HSE06-D3(BJ)//r2SCAN+rVV10 with a CCSD(T) cluster correction run on α-cristobalite SiO2(101) surface with 4.9 Si-H groups per nm², etch step (*O)3SiH + H2O(g) → (*O)2SiH(OH) + *OH (H2O breaking the Si-O back bond), 1.63 nm² surface cell (remark: r2SCAN+rVV10 missed its lab check on barriers) finished: activation barrier (from the adsorbed state) = 1.65 eV, transition-state energy (relative to the separated reactants) = 1.44 eV, reverse barrier = 0.87 eV, overall barrier (largest rise from any state to a later one) = 1.65 eV
HSE06 ΔSCF on r2SCAN+rVV10 geometries run on bare (001) surface of monoclinic HfO2, C atom (in C4F4; bonded to F and C, and to O of the surface) of reacted hexafluorobutadiene (split into C4F4 (on Hf and O) and 2 × F (on Hf)), adsorption density 0.95 nm⁻² (remark: its lab check passed, but had no case like this; the surface is metastable, as it has a lower form; other products may be lower; less sure, as electrons probably drifted into a level that the hole pulls down) finished: core-level C 1s binding energy (from the vacuum level of the adsorbate-free surface, calibrated to one measured line) = 296.18 eV
HSE06 run on wurtzite AlN, Ca_Al–H_i, charge +1, spin 1/2, about C1 symmetry, nucleus: Al with 4 N at 1.86 to 1.90 Å, 1.9 Å from the atom with the most spin (remark: the isotropic part lacks core polarization) finished: principal ²⁷Al hyperfine value (smallest in size) = -26.3 MHz, principal ²⁷Al hyperfine value (middle in size) = -28.6 MHz, principal ²⁷Al hyperfine value (largest in size) = -29.4 MHz
RPBE//r2SCAN+rVV10 run on fluorinated bixbyite In2O3(111), with 3.4 F per nm², reaction In* + 3 F* + NH3(g) → In vacancy + InF2(NH2)(g) + HF(g) at a top In atom (originally bonded to 3 O and 3 F), 1.78 nm² cell (remark: r2SCAN+rVV10 missed its lab check on which materials etch) finished: overall reaction energy per atom removed = 4.22 eV
HSE06 run on interstitial O near the HfO2/Si(001) interface, lower Si(001)/HfO2 interface 2, 0.9 Å into the Si, charge 0 bonded to 2 Si, charge -2 bonded to 2 Si (remark: one site in one model; one charge is only metastable; its rebonding leaves an atom further out short of a bond; the defect moves or rebonds away from this site; this method missed its lab check) finished: transition level above valence band of Si (-1/-2) = -0.45 eV, transition level below conduction band of Si (-1/-2) = 1.57 eV, transition level above valence band of amorphous HfO2 (-1/-2) = 2.41 eV, transition level below conduction band of amorphous HfO2 (-1/-2) = 3.14 eV
RPBE + harmonic transition-state theory on rescaled r2SCAN geometries and vibrations run on MoP (P-6m2), Cl migration by the interstitial mechanism, on the way Cl takes a site of P and pushes that atom out, in the fastest direction, along [001], under 1 bar each of HCl and H2, as if the solution stayed dilute and no compound formed (remark: not checked against measurements; the small cell strains the saddle, raising its energy; one saddle of the network is mostly a move of host atoms, with an assumed prefactor; reaching this path from the most stable site may cost more) finished: log10 of the permeability in atoms/(m s) (100 °C) = -117.6, log10 of the permeability in atoms/(m s) (400 °C) = -57.3, log10 of the permeability in atoms/(m s) (800 °C) = -29.3
PBEsol run on clean β-Si3N4(0001) surface, band of the symmetric Si-C stretch of CH3 bonded to Si (one mode per cell) at the reacting site after the step SiMe3(NMe2) → SiMe3* + NMe2*, cell area 1.5 nm² (remark: such values missed their lab check in r2SCAN+rVV10; the product may have lower forms) finished: harmonic wavenumber = 668 cm-1
r2SCAN run on amorphous ternary oxide containing indium and gallium in a mole ratio of 1 to 5, Ga atom (neighbours O at 1.83, 1.84, 1.99 and 2.26 Å; H at 1.57 Å; nearest metal In at 3.05 Å; 1.57 Å from the defect) at interstitial H (charge -1; as H on metal; nearest metals Ga at 1.6 Å, In at 2.1 Å, Ga at 3.0 Å, Ga at 3.0 Å and Ga at 3.3 Å) (remark: such values missed their lab check; a learned potential made the glass; usually not the lowest form at this charge; the sign means little, as η is near 1) finished: quadrupole coupling C_Q of ⁷¹Ga = -24.7 MHz, field-gradient asymmetry η = 0.93
r2SCAN on HSE06 geometries run on rutile TiO2 (P42/mnm), Mn on Ti's site, charge -1, spin 2, about D2h symmetry, nucleus: Mn with 6 O at 1.94 to 2.09 Å, part of the defect and with the most spin finished: net spin on the atom (in its Voronoi cell) = 3.624 electrons
TASK on r2SCAN geometries run on 3C-SiC (space group F-43m) with 1.56% of the C atoms replaced by Zn (7.6×10²⁰ cm⁻³), neutral dopants in a periodic supercell, undoped r2SCAN lattice parameters, without SOC (remark: not checked against measurements) finished: computed mean energy of the minority-spin Zn p level in the gap (above the valence band edge) = 1.96 eV, computed bottom of the minority-spin Zn p level in the gap (above the valence band edge) = 1.71 eV, computed top of the minority-spin Zn p level in the gap (above the valence band edge) = 2.23 eV, filling of the minority-spin Zn p level in the gap = 53 %, share on Zn of the minority-spin Zn p level in the gap = 29 %
RPBE run on diffusion of the pair of substitutional Sn and a vacancy on Ni sites along the (110) twin boundary in MnP-type NiSi (remark: not checked against measurements; the defect's lowest form includes an antisite, and might come apart) finished: segregation energy from the same defect in bulk NiSi (negative if bound) = -1.04 eV
binary-encounter-Bethe (BEB) theory on G0W0 levels//ωB97X-D3(BJ) run on gaseous Si(OMe)3(OtBu), name: (tert-butoxy)trimethoxysilane (remark: not checked against measurements) finished: electron-impact ionization rate coefficient (Maxwellian electrons, kT = 2 eV) = 4.2e-16 m³/s, electron-impact ionization rate coefficient (Maxwellian electrons, kT = 3 eV) = 4.2e-15 m³/s, electron-impact ionization rate coefficient (Maxwellian electrons, kT = 5 eV) = 3.2e-14 m³/s, electron-impact ionization rate coefficient (Maxwellian electrons, kT = 10 eV) = 1.9e-13 m³/s
HSE06 run on cubic Y2O3, N_O–Si_Y, charge +3, spin 1/2, on the Y site with 6 O at a mean 2.28 Å, about C1 symmetry, nucleus: O with 1 N at 1.38 Å and 3 Y at 2.30 to 2.55 Å, 1.38 Å from the atom with the most spin finished: principal ¹⁷O hyperfine value (smallest in size) = 13.9 MHz, principal ¹⁷O hyperfine value (middle in size) = 17.7 MHz, principal ¹⁷O hyperfine value (largest in size) = -90.6 MHz, core-polarization part of the isotropic ¹⁷O hyperfine coupling = 27.7 MHz
r2SCAN ΔSCF run on rhombohedral LaAlO3 (#167), N_O–N_O, charge 0, atom: N with 1 N at 1.67 Å, 2 Al at 1.89 to 2.10 Å and 4 La at 2.50 to 2.99 Å, part of the defect (remark: such values missed their lab check) finished: core-level N 1s binding-energy shift (relative to N on O's site at charge -1) = 2.22 eV, initial-state part of the N 1s shift (relative to N on O's site at charge -1) = 2.22 eV, final-state (screening) part of the N 1s shift (relative to N on O's site at charge -1) = 0.00 eV
HSE06 run on hexagonal GaN, Mn_Ga–Sn_Ga, ground-state configuration in each charge state (remark: the pair may not be bound; a doubtful electronic state; not checked against measurements) finished: transition level above the valence band top at a hydrostatic volume change of -1.5% (+2/+1) = 0.475 eV, transition level above the valence band top at a hydrostatic volume change of +1.5% (+2/+1) = 0.442 eV, transition level above the valence band top at +2% biaxial strain in the (001) plane (+2/+1) = 0.309 eV, transition level above the valence band top at -1% strain under uniaxial stress along [100] in the most favourable orientation (+2/+1) = 0.432 eV, transition level above the valence band top at +1% strain under uniaxial stress along [100] in the most favourable orientation (+2/+1) = 0.426 eV
r2SCAN run on intermetallic RhAl (#221), Au diffusing by the vacancy mechanism, on the Rh sublattice, in a pair with one Rh vacancy (remark: not checked against measurements; an upper bound; activation energies built on it missed their lab check) finished: migration barrier (in all three dimensions) = 3.66 eV, top of the highest hop in which the guest moves (above the lowest guest-vacancy pair) = 2.54 eV